Calculated properties

Crystal	Space group	Case	Theory	Result
Fe2Pt5Ni3	P4/mmm	(101) surface, 10.6 Å film	DFT-PBEsol	theoretical bandgap 0.00 eV
Sr3Cu3Zn8	Immm	-	DFT (LDA)	D(E) averaged from about 0.4 eV below to about 0.4 eV above E_F 0.455 states/eV per atom
TiSbSe	Immm	-	DFT-r2SCAN	average volume per atom 21.2 Å³ per atom
Rb4KF5	I4/mmm	(100) face, 7.9 Å film	DFT-r2SCAN	ionization potential 5.69 eV